Zr6Pd7Al16 (Fm-3m), (111) surface
functional: r2SCAN+rVV10
specific surface energy: 1.92 J/m²

InOsO4 (P21/c), (010) surface
functional: r2SCAN
specific surface energy: 1.43 J/m²

Fe2TiO5 (Cmcm)
functional: r2SCAN
formation energy per atom: -2.27 eV/atom
expt.: formation enthalpy = -1753.5 kJ/mol (pseudobrookite, 298 K)

orthorhombic Sc2Pt (101) (Pnma)
functional: r2SCAN
specific surface energy: 1.48 J/m²

cubic Al4SbAs3 (P-43m)
functional: r2SCAN
ε_elec from r2SCAN: 8.80

hexagonal BaPdZn (P6_3/mmc)
functional: r2SCAN
mass density: 6.43 g/cc
formation energy with respect to competing phases: -20 meV/atom
cohesive energy (E_coh): 3.08 eV/atom
density of states at the Fermi level: 0.49 per eV per atom

orthorhombic Sc4SiS2 (Cmcm)
functional: r2SCAN
Wulff shape elongation: 1.08
Wulff shape flatness: 1.07
area fraction of the dominant facet family in the Wulff shape: 45 %
Wulff-shape surface energy Σγ_hkl A_hkl/ΣA_hkl: 1.055 J/m²
E_form (5 nm NP): -1.320 eV/atom
equilibrium crystal shape (ECS) sphericity Ψ: 0.92

GaAlSb2 (P-4m2), neutral Ga vacancy
functional: r2SCAN
vacancy-induced change in total magnetic moment: 1.04 μ_B

monoclinic SbTeSe4 (P2/m)
functional: r2SCAN+rVV10
mass density: 5.78 g/cc
formation energy with respect to competing phases: 39 meV/atom
cohesive energy (E_coh): 2.76 eV/atom
density of states at the Fermi level: 0.39 per eV per atom

thoreaulite (SnTa2O6), O(Sn)
functional: r2SCAN, against HSE06's band edges
deepest defect energy level (above the VBM or below the CBM, whichever is closer): 0.84 eV

triclinic CaCrP2O7 (P-1)
functional: r2SCAN+U
shear modulus G: 37 GPa
Young's modulus E: 93 GPa

monoclinic ZrSe15O32 (Cm)
functional: HSE06+D3
calculated bandgap: 4.78 eV

hexagonal GdCo3Ga2 (P6/mmm)
functional: r2SCAN
remark: the magnetic order is undecided
magnetic moment per atom: 0.66 μB/atom

orthorhombic Ba5Ag2Au2 (100) (Cmce)
functional: r2SCAN
specific surface energy: 0.38 J/m²

hexagonal BaPt3In2 (11-21) (P6/mmm)
functional: r2SCAN
specific surface energy: 0.89 J/m²

orthorhombic BaMg5Tl2 (Immm), H(i)
functional: r2SCAN
remark: in a cell of 16 atoms
binding energy for single-H insertion: 0.34 eV
volume change on inserting one H atom: 0.7 Å^3